DFT results

Compound & Symmetry & Case & Method & Result \\
\hline
Ni2ZnAl2 & P-3m1 & neutral Al vacancy, 30-atom cell, from the pure elements & DFT-PBEsol & E$_{f}$ 3.19 eV \\
tetragonal sodium tetraiodoaluminate & I$\bar{4}$, No. 82 & - & r2SCAN+rVV10 & hole conductivity effective mass (directional harmonic mean) 2.232 m_0 \\
BaAg6P2 & P4/mmm & neutral Ag vacancy (14-fold site), 36-atom cell, from the pure elements & DFT (r2SCAN) & E$_{f}$ 0.92 eV \\
(001) orthorhombic Ti$_{5}$VGa$_{6}$ surface & Immm, No. 71 & slab thickness = 11.7 Å & hybrid DFT (HSE06) & computed E$_{g}$ 0.00 eV \\
tetragonal TiPd$_{2}$Sb & P4/mmm, No. 123 & Ge$_{\mathrm{Sb}}$, 1-in-8 replacement & SevenNet-0 (machine-learned potential) & substitution energy -0.37 eV \\
Sn$_{2}$PtS$_{4}$Se$_{2}$ & - & v$_{\mathrm{S}}^{0}$ (site 2 of 4) in a sheet, calculated in a cell of 27 atoms & hybrid DFT (HSE06) & computed maximum gap around the Fermi energy 1.385 eV; computed gap between the highest occupied and lowest unoccupied levels 1.385 eV \\
monoclinic WMo$_{2}$STe$_{3}$Se$_{2}$ & Cm, No. 8 & - & rev-vdW-DF2 & ΔE$_{mix}$ vs. Cm WMo$_{2}$SSe$_{5}$ and Cm WMo$_{2}$STe$_{5}$ 7.316 meV/atom \\
SiGeBi2Te6 & P31m & - & r2SCAN+D3(BJ) & density 6.296 g cm⁻³; mean distance to the closest neighbouring atom 2.634 Å; unit-cell edge length a 7.323 Å; c-axis length 7.294 Å; avg. distance from Si to its 4 NNs 2.474 Å; avg. distance from Ge to its 4 NNs 2.539 Å \\